hydroxylated (101) face of α-cristobalite SiO2 with 4.9 OH nm⁻² present as single silanols, band of the bend of OH bonded to Si (mixed with the Si-O stretch of OH bonded to Si; motion of the slab's own bonds; one mode per cell) at the reacting site before the step O-SiMe3* + SiH2Cl2 → O-SiH2Cl* + SiMe3Cl (earlier: SiMe3(NMe2) binds at O-H and loses NMe2 as HNMe2), in-plane cell area of 1.6 nm² | PBEsol (remark: not checked against measurements) | absolute IR intensity A per cell (E-field perpendicular to the surface): 5.2 km/mol
cubic elemental silicon (Fd-3m), substitutional Fe on the Si site at the 90° Shockley partial dislocation, Burgers vector 1/6⟨112⟩, line along ⟨110⟩, glide plane (111), core structure: glide set, with the single-period reconstruction, one defect per 15.4 Å of line | HSE06 on r2SCAN geometries (remark: not checked against measurements) | most stable charge state at the dislocation core with the Fermi level at mid-gap: 0.00 e | most stable charge state in the bulk with the Fermi level at mid-gap: -1 e | charge transition level ε(0/-1) at the dislocation core, relative to the bulk VBM: 0.67 eV | charge transition level ε(+1/0) in the bulk, relative to the VBM: 0.11 eV | charge transition level ε(0/-1) in the bulk, relative to the VBM: 0.40 eV
P21/c HfO2 co-doped with 6.25% Sc on the cation sublattice and 3.12% H on the anion sublattice, stress-free, Hf30Sc2O62H2 SQS supercell, one configuration | HSE06 (remark: not checked against measurements) | computed E_gap (counting any defect levels): 5.83 eV
amorphous Ga-Zn-O with Ga:Zn = 1:2, O atom (neighbours Ga at 1.84 Å (which has 4 O), Ga at 1.92 Å (4 O), Zn at 1.97 Å (4 O), Zn at 2.42 Å (5 O)), no defects, quench #1, broadening = 1 eV, energy calibrated to expt. ZnO peak | LAK with a full core hole on r2SCAN geometries (remark: such values missed their lab check; a learned potential made the glass) | E_onset (O K-edge, σ = 0.25 Mb): 532.69 eV | E_centroid (O K-edge XAS, 528–548 eV): 538.72 eV | energy of the 1st of 3 peaks in the oxygen K-edge X-ray absorption spectrum: 535.0 eV | energy of the 2nd of 3 maxima in the oxygen K-edge X-ray absorption spectrum: 541.7 eV | O K-edge absorption peak energy (3rd of 3 peaks): 546.8 eV
rearranged form of amorphous Al2O3 with OH, then modified (added HCl: 5.4 per nm²), recoil ejection of AlCl3 from the surface, kick along the outward normal to the group AlCl3 as a whole, which has 1 Al-O bond to the surface and whose Al lies 1.57 Å below the highest atom, 1.11 nm² cell at 0 K, one trajectory after a recoil of 5.273 eV | r2SCAN molecular dynamics (remark: may be off, as the trajectory didn't conserve energy well; a learned potential made the glass) | E_k of AlCl3 normal to the surface (t = 19.3 fs): 4.21 eV | E_k of AlCl3 normal to the surface (t = 41.8 fs): 2.66 eV | E_k of AlCl3 normal to the surface (t = 73.3 fs): 1.09 eV | E_k of AlCl3 normal to the surface (t = 158.8 fs): 0.03 eV | E_k of AlCl3 normal to the surface (t = 337.3 fs): 0.07 eV | E_k of AlCl3 normal to the surface (t = 464.8 fs): 0.17 eV
adsorbate-free Ru(0001) surface, ordered monolayer of the phosphonic acid C10H6F17O3P (R-PO(OH)2 → RPO3H* + ½ H2, R = 1H,1H,2H,2H-perfluorodecyl), 2.27 molecules/nm², 1 per cell | BEEF-vdW on rev-vdW-DF2 geometries (remark: not checked against measurements) | SAM formation energy per molecule vs the unfunctionalized surface and gas-phase precursor (negative if exothermic): -1.94 eV | substrate workfunction (WF) before SAM deposition: 5.23 eV
β-trisilicon tetranitride (P6_3/m), Hf–Ge defect pair (HfSi–GeSi), total magnetization (μB): 1 for q = -1, 0 for q = -2, metastable minimum for q = -1 | HSE06 + one-dimensional multiphonon theory (remark: it has rearranged away from the named sites; one charge is never the lowest (negative U); one vibration describes it poorly; other routes probably dominate; depends on where the coupling is taken; such values missed their lab check badly, and real capture can be far faster) | direct non-radiative multiphonon capture cross-section for holes at 300 K, defect initially in charge state -2: 7.4e-20 cm² | direct non-radiative multiphonon capture cross-section for holes at 150 K, defect initially in charge state -2: 1e-19 cm² | direct non-radiative multiphonon capture cross-section for holes at 450 K, defect initially in charge state -2: 8.3e-20 cm² | direct multiphonon rate coefficient for hole capture at T = 300 K into the defect with initial charge q = -2: 8.5e-13 cm³/s | thermal activation energy of σ_p near 300 K, hole capture by the defect in charge state -2: 0.00 eV
amorphous HfO2 between Ti3AlC(001) electrodes, Ti atom (bonded to 1 H at 1.97 Å, 1 C at 2.16 Å, 1 O at 2.29 Å and 3 Al at 2.64 to 3.20 Å; bonded to the added H; in the electrode's outer plane) at interstitial H (0.9 Å outside the electrode's outer plane) in a stack | LAK ΔSCF on r2SCAN geometries (remark: atoms' shifts narrowly missed their lab check; one small model of the interface; the stack's own moments are left out) | ΔE_B(Ti 2p) relative to the same atom in the defect-free system: 0.16 eV
fluorinated monoclinic ZrO2(-111), with 18.0 F per nm², reaction ZrBr2* + F* + HBr(g) → ZrBr3* + HF(g) at a top Zr atom (originally bonded to 6 F; already out on the surface, 6.4 Å from its lattice site), in a rebuilt form of the surface, 1.33 nm² cell | RPBE//r2SCAN+rVV10 (remark: not checked against measurements; the surface has many rebuilt forms, and lower ones may exist; the surface is metastable, as it has a lower form) | ligand-uptake reaction energy: 0.35 eV
Al(CH3)2Cl on the Al/Rh-terminated (110) surface of RhAl at an initial F coverage of 11.9 atoms nm⁻², in-plane cell area 1.01 nm² | rev-vdW-DF2 (remark: the surface itself rearranges; the layer rearranges into a higher form than its reference, and a lower one may exist; an adsorbed state may be short-lived; it may split as it lands; the layer has a lower arrangement that the search missed; may include a further rebuilding of the surface) | d_min(Al–Rh), adsorbate Al to surface Rh: 3.07 Å | shortest Al-Al bond length at the adsorbate/surface interface: 3.14 Å | d_min(C–Rh), adsorbate C to surface Rh: 2.26 Å | d_min(Cl–Rh), adsorbate Cl to surface Rh: 2.43 Å | max. Al-C bond length (adsorbate): 2.28 Å | Al–Cl bond distance in the adsorbate: 2.32 Å
monoclinic hafnium dioxide, N–Ti defect pair (N_i–Ti_Hf), total magnetization (μB): 0 for q = -1, 1 for q = -2, metastable minimum for q = -2 | HISS (remark: one charge is never the lowest (negative U); one vibration describes it poorly; the host also self-traps holes; such barriers missed their lab check, and real ones can be far lower) | non-radiative hole-capture barrier by Marcus theory, starting from charge state -2: 2.33 eV
NH3* dissociating to NH2* + H* on Rh(111) at 2.5 Me-amd/nm², 1.57 nm² cell, Me-amd: N,N'-dimethylacetamidinate | RPBE//rev-vdW-DF2 (remark: not checked against measurements) | reaction energy relative to isolated adsorbed species, without coadsorbate interactions: 0.03 eV
otherwise clean InP(110), reaction AsH2C(CH3)3(g) + CH3* → AsHC(CH3)3* + CH4(g) (exchange with a surface group; the molecule's H atom bonds to the surface group's C atom, and the rest of the molecule stays on the surface) at a surface In atom, a neighbouring P bears H, 1.47 nm² cell | transition-state theory on ωB97M-V//r2SCAN+rVV10 (remark: not checked against measurements) | log10 of the rate coefficient in s⁻¹ for crossing the barrier out of the adsorbed state at 400 °C: 2.8 | log10 of the rate coefficient in s⁻¹ for crossing the barrier out of the adsorbed state at 550 °C: 4.5 | log10 of the rate coefficient in s⁻¹ for crossing the barrier out of the adsorbed state at 700 °C: 5.7
monoclinic indium gallium zinc oxide (P2/m), vanadium on the Ga site, Ga and Zn ordered in rows, charge 0, spin 1, about Cs symmetry, nucleus: In with 6 O at 2.15 to 2.21 Å, 3.63 Å from the atom with the most spin, mean of 2 alike | HSE06 (remark: the isotropic part lacks core polarization) | principal ¹¹⁵In hyperfine coupling constant of smallest magnitude: 24.6 MHz | intermediate-magnitude principal value of the ¹¹⁵In hyperfine tensor: 24.8 MHz | largest-magnitude principal value of the ¹¹⁵In hyperfine tensor: 27.7 MHz
tetragonal (P42/nmc) HfO2:Tb with Tb at a cation-site fraction of 18.8% and compensating V_O at an O-site fraction of 4.69%, stress-free, Hf26Tb6O61 SQS supercell, one configuration | r2SCAN (remark: not checked against measurements; the tetragonal cell is distorted, and is tetragonal only on average; nearer to cubic than to tetragonal) | mean optical dielectric constant: 4.60
C (Fd-3m), S on C's site, net spin 1 μB at charge +1 and 0 μB at charge 0 | DD-r2SCAN | (0/+1) level relative to the valence band maximum: 4.01 eV | (0/+1) level's depth below the conduction band minimum: 1.57 eV
titanium interstitial in hydrogenated SiCN glass, 21 at.% hydrogen, q = +3 e, Fermi level in mid-gap, arithmetic mean over the global-minimum sites of the cells | DD-PBE0 on r2SCAN geometries (remark: not checked against measurements; the glass is a bond-switching model; the guest binds to a flaw of the glass in some cells; the glass settled further in some cells) | solution energy relative to a free titanium atom: -3.09 eV
adsorbate-free Ti(0001) surface, ordered monolayer of the phosphonic acid C4H11O3P (R-PO(OH)2 → RPO3H* + ½ H2, R = butyl), 4.49 molecules/nm², 1 per cell | optB88-vdW on rev-vdW-DF2 geometries (remark: not checked against measurements; r2SCAN+rVV10's magnetism here may be an artefact; noisy by about 0.05 eV) | substrate workfunction (WF) before SAM deposition: 4.58 eV
monoclinic zirconium oxide, Y–Cl defect pair (YZr–ClO), charge -1, spin 1/2, on the O site with 3 Zr at a mean 2.09 Å, about C1 symmetry, nucleus: Zr with 7 O at 2.06 to 2.29 Å, 3.11 Å from the atom with the most spin | HSE06 (remark: hardly checked against measurements for such a metal; much of the isotropic part may be the PAW potential's error; the isotropic part is numerically unsure by about 3 MHz; the orbital term is left out, and may be large; the isotropic part lacks core polarization) | ⁹¹Zr principal hyperfine coupling constant of smallest magnitude: 17.8 MHz | intermediate-magnitude principal value of the ⁹¹Zr hyperfine tensor: 34.9 MHz | largest-magnitude principal value of the ⁹¹Zr hyperfine tensor: 42.5 MHz
wurtzite aluminium nitride (P6_3mc), Ti–Mg defect pair (TiAl–MgAl), charge -1, spin 1/2, about Cs symmetry, nucleus: Ti with 4 N at 1.90 to 2.09 Å, part of the defect and with the most spin | r2SCAN on HSE06 geometries (remark: transition-metal guests' couplings missed their lab check; the orbital term is left out, and may be large; in a test radical the isotropic part was over 25% off the all-electron value) | A_dip(⁴⁷Ti) (A∥ = A_iso + 2A_dip): 14.4 MHz
GaAlSb2 (P-4m2), As on Al's site, an ordered alloy, in the growth that favours it most, with chemical potentials relative to the elements of -0.74 eV for As and -0.48 eV for Al | r2SCAN+rVV10 with HSE06 band edges (remark: not checked against measurements) | charge-state +2 formation energy (E_F at the VB maximum): 1.26 eV | charge-state +1 formation energy (E_F at the VB maximum): 1.47 eV | charge-state 0 formation energy (E_F at the VB maximum): 2.10 eV | charge-state -1 formation energy (E_F at the VB maximum): 3.60 eV | charge-state -2 formation energy (E_F at the VB maximum): 5.02 eV | formation energy with the Fermi level at midgap: 2.02 eV
gaseous TiCl3(NHMe), name: trichloro(methylamido)titanium | binary-encounter-Bethe (BEB) theory on G0W0 levels//ωB97X-D3(BJ) (remark: not checked against measurements) | peak total electron-impact ionisation cross-section: 19.1 Å² | electron ionization (EI) cross-section peak energy: 72 eV
4H-SiC (P63mc), B on Si's site next to Mg on Si's site, on the quasi-cubic site of Si and the quasi-cubic site of Si, net spin 3 μB at charge 0 and 2 μB at charge -1, in a metastable form at charge -1 | HSE06 (remark: the spin is unsure) | (-1/0) level relative to the valence band maximum: 0.69 eV | (-1/0) level's depth below the conduction band minimum: 2.45 eV
amorphous In-Zn-O with In:Zn = 5:1, In atom (neighbours O at 2.03, 2.18, 2.22, 2.24, 2.24 and 2.32 Å; nearest metal In at 3.19 Å; 2.56 Å from the defect) at interstitial H (charge +1; as a hydroxyl; nearest metals Zn at 2.5 Å, In at 2.6 Å, In at 2.7 Å, In at 2.9 Å and In at 3.1 Å) | HSE06 on r2SCAN geometries (remark: such values missed their lab check, which had only other elements; a learned potential made the glass) | ¹¹⁵In quadrupole coupling C_Q (eQV_zz/h): -260 MHz | quadrupole asymmetry parameter η: 0.16
clean TiN(100), reaction SiCl3* → SiCl2* + Cl* (further dissociation; following Si2Cl6 → SiCl3* + SiCl3*; the grafted Si is bonded to no atom of the surface; SiCl3 = trichlorosilyl), A = 1.16 nm² per surface cell | r2SCAN+rVV10 (remark: its electronic state is in doubt) | ZPE correction to the barrier: -0.03 eV | zero-point energy correction to the reaction energy: 0.01 eV
(0001)-oriented wurtzite Zn0.67Mg0.33O between short-circuited rhodium-terminated RhAl(001) electrodes, 8 cation layers, chemically ordered alloy with zigzag chains of the minority cation, CsCl-structured RhAl strained to fit the film, sharp single-domain model, layers numbered in the direction of the polarization | r2SCAN+rVV10 (remark: not checked against measurements; the electrode is strained by up to 5.8%) | polar cation–anion offset (out of plane, cation plane no. 1): 0.56 Å | polar cation–anion offset (out of plane, cation plane no. 2): 0.61 Å | polar cation–anion offset (out of plane, cation plane no. 3): 0.61 Å | polar cation–anion offset (out of plane, cation plane no. 4): 0.61 Å | polar cation–anion offset (out of plane, cation plane no. 5): 0.61 Å | polar cation–anion offset (out of plane, cation plane no. 6): 0.61 Å
cubic cadmium(II) selenide (F-43m), shear plane (111), shear direction [11-2], remaining stresses zero | RPBE | true stress in shear at 42% strain: 2.36 GPa | true stress in shear at 45.5% strain: 2.47 GPa | true stress in shear at 49% strain: 2.53 GPa | true stress in shear at 52.5% strain: 2.56 GPa | true stress in shear at 54.2% strain: 2.54 GPa | true stress in shear at 56% strain: 2.46 GPa
aqueous conversion of [Au(SO4)2(H2O)2]⁻ (square planar, singlet, ligand bound by 2 sulfuryl O) to [Au(HSO4)(SO4)(OH)]⁻ (square planar, singlet, ligand bound by 3 sulfuryl O, protonated at sulfuryl O), balanced by liquid water; ligand, in any protonation state: sulfate | PBE0-D3(BJ)/SMD//B3LYP-D4 with no outer waters (remark: not checked against measurements) | ΔG°(25 °C): 3.6 kJ/mol
nitrogen dangling bond with two Si neighbours and one Al neighbour plus an added F atom, near the interface of Si3N4 grown on the polar faces of Al0.25Ga0.75N, 1.1 Å inside a-Si3N4, from interface 1, the metal face (0001) of Al0.25Ga0.75N against Si3N4 | HSE06 (remark: one site in one model; the passivant doesn't stay bonded at the defect; the defect moves or rebonds away from this site) | net spin magnetic moment in charge state -2: 0.00 μB | closest-neighbor bond length of the F atom, to Al, charge state -2: 1.927 Å | IAO charge on the fluorine atom (q = -2): -0.50 e
wurtzite GaN (P63mc), Sn on Ga's site, charge +1 | r2SCAN + T-matrix (remark: not checked against measurements; the defect's scattering is probably a little low; a charged defect's resonance can depend on the cell's size) | lowest phonon resonance frequency (sharp or broad resonance) in the scattering phase shifts: 4.1 THz
decomposition of HCN* into CH* and N* over the Mo/Si-terminated (110) facet of MoSi2 in its tetragonal phase | r2SCAN+rVV10//rev-vdW-DF2 (remark: the same calculation in rev-vdW-DF2 missed its lab check) | activation barrier relative to the adsorbed reactant: 1.44 eV | transition-state level on the energy profile, with the gas-phase reactant as zero: -0.95 eV
transition state for the gas-phase protolysis reaction SiI2(CH3)2 + HI → SiI3CH3 + CH4, singlet PES | ωB97X-D3(BJ) | forming H–C bond length: 1.22 Å | Mayer bond order (MBO) of the H–C bond being formed: 0.52